Computed values

formula, case, theory, remark, "equivalent single-line IR intensity of the bleach (peak-height basis, per cell) [km/mol]"
OH-terminated amorphous InGaZnO4 (6.9 OH nm⁻²), "loss peak (mostly the O-H stretch of OH bonded to Ga) in the infrared difference spectrum (after less before, reacting groups only, field normal to the surface, 20 cm-1 line width) of the step O-H* + O-SiMe2(NMe2)* → (O)2SiMe2* + HNMe2 (earlier: SiMe2(NMe2)2 binds at O-H and loses NMe2 as HNMe2), 1.2 nm² surface cell", r2SCAN+rVV10, "not checked against measurements; one small patch, and a learned potential made the glass; the product may have lower forms", 1.4
"aminated monoclinic HfO2(001), with 3.8 bridging NH2 and 3.8 bridging OH per nm²", "loss peak (mostly the antisymmetric N-H stretch of NH2 bonded to two Hf) in the infrared difference spectrum (after less before, reacting groups only, field normal to the surface, 20 cm-1 line width) of the step N-H* + SiMe3(NMe2) → N-SiMe3* + HNMe2, 1.1 nm² cell", r2SCAN+rVV10, not checked against measurements; the product may have lower forms, 1.3
otherwise H-covered Si(110), "loss peak (mostly the Si-H stretch of SiH bonded to three Si) in the infrared difference spectrum (after less before, reacting groups only, field normal to the surface, 20 cm-1 line width) of the step Ga(CH3)3(g) → Ga(CH3)2* + CH3* (at two bonded surface atoms (bare Si and bare Si)), 1.3 nm² cell", r2SCAN+rVV10, not checked against measurements; the product may have lower forms, 14
α-cristobalite SiO2(101) surface with 4.9 single silanol groups per nm², "loss peak (mostly the O-H stretch of OH bonded to Ta; the lower in wavenumber of 2 such) in the infrared difference spectrum (after less before, reacting groups only, field normal to the surface, 20 cm-1 line width) of the step Ta-O-H* + HfCl4 → Ta-O-HfCl3* + HCl (earlier: TaCl5 binds at O-H and loses Cl as HCl, then H2O replaces the grafted group's Cl with OH, releasing HCl (four times)), 1.6 nm² surface cell", r2SCAN+rVV10, not checked against measurements; the product may have lower forms, 14
H-terminated Si0.5Ge0.5(100)-(2×1) (one H per dimer atom), "loss peak (mostly the Ge-H stretch of GeH bonded to three Si) in the infrared difference spectrum (after less before, reacting groups only, field normal to the surface, 20 cm-1 line width) of the step Si-H* + Hf(NEtMe)4 → Si-Hf(NEtMe)3* + HNEtMe, 1.2 nm² surface cell", r2SCAN+rVV10, not checked against measurements; one random arrangement of the alloy; the product may have lower forms, 46
β-Si3N4(0001) with OH and NH coverages of 6.0 and 6.0 nm⁻², "loss peak (mostly the N-H stretch of hydrogen-bonded NH bonded to two Si) in the infrared difference spectrum (after less before, reacting groups only, field normal to the surface, 20 cm-1 line width) of the step O-H* + SiMe3(NMe2) → O-SiMe3* + HNMe2, 1.5 nm² surface cell", r2SCAN+rVV10, not checked against measurements; the product may have lower forms, 10
bare Mo(110), "loss peak (mostly the umbrella of CH3 bonded to Si) in the infrared difference spectrum (after less before, reacting groups only, field normal to the surface, 20 cm-1 line width) of the step F* + SiMe3* → SiMe3F (earlier: SiMe3F dissociates at its bond to F), 1.1 nm² cell", r2SCAN+rVV10, not checked against measurements; the product may have lower forms, 2.1